BaCoTe3 (#14) by DFT-r2SCAN => ΔH_f -0.9 eV/atom
Hg2TeI2 (#122) by r2SCAN+rVV10 => ΔH_f -0.2 eV/atom
LaNdAcMnPO3Te (#129) by DFT-HSE06 => ΔH_f -2.7 eV/atom
ZnInMoO4 (#74) by r2SCAN+U => ΔH_f -1.9 eV/atom